Within DSH, spinel zinc gallate is found to have a theoretical band gap of 5.77 eV.